{"formula": "OH-terminated amorphous Al₂O₃ (7.2 groups/nm²) bearing O-Ru(PhEt)(Et-chd·H)* formed from Ru(PhEt)(Et-chd) and O-H*", "case": "reaction Ru(PhEt)(Et-chd·H)* + H2 → RuH(PhEt)* + Et-chd·H2, 1.11 nm² cell", "xc": "optB88-vdW//r2SCAN+rVV10", "remark": "not checked against measurements; one patch of a glass that a learned potential made; the slab has a lower form", "reaction energy (from the separated reactants to the adsorbed products) [eV]": -1.03, "reaction energy (from the separated reactants to the separated products) [eV]": -0.73, "desorption energy of the gaseous product [eV]": 0.30}
{"formula": "decomposition of adsorbed CHNC to adsorbed CH and adsorbed CN on the Ir(111) surface", "xc": "RPBE//rev-vdW-DF2", "remark": "not checked against measurements", "reaction energy (each species adsorbed separately) [eV]": -0.58}
{"formula": "the gas-phase oxidative addition Rh(hfac)(CO) + SiH4 → RhH(SiH3)(hfac)(CO)", "case": "hfac: hexafluoroacetylacetonate", "xc": "PW6B95-D3(BJ)//ωB97X-D3(BJ)", "remark": "the same calculation in ωB97M-V missed its lab check on transition metals' reaction enthalpies", "reaction enthalpy at 298 K [kJ/mol]": -155.4}
{"formula": "the gas-phase dissociative electron attachment e⁻ + Ta(tBu)F4 → Ta(tBu)F3 + F⁻", "xc": "B2GP-PLYP-D3(BJ)//ωB97X-D3(BJ)", "remark": "not checked against measurements", "thermochemical threshold energy at 0 K [eV]": 2.77}